Computed values

WNbIr2O8 (Pmmm) by TPSS -> electronic DOS in a window of about ±0.4 eV centered on the Fermi energy 0.304 states/eV per atom
elpasolite-type Cs2AgInF6 by PBEsol+D3 (remark: doubtful) -> harmonic mean of the directional hole effective masses 1.860 m0
CsCl-type AgZn, -0.75% biaxial strain in the (001) plane by PBEsol -> calculated energy band gap 0.00 eV [measured: unstrained AgZn (phase not stated): band gap = 0 eV (metallic, no gap)]
germanium selenide (GeSe), nanosheet by MS2 -> ionization potential 4.31 eV